First-principles data

(100)-oriented CsCaMnCl$_{6}$ surface [C2], 3.5-Å-thick slab / DFT-PBEsol / magnetization M: 0.44 μB/atom
CrPt$_{3}$ [P6$_{3}$/mmc] / DFT-r2SCAN / magnetization M: 0.69 μB/atom; vs experimental value: CrPt3 (Cu3Au type, Pm-3m): saturation moment per atom = 0.545 μB (0 K, ordered state)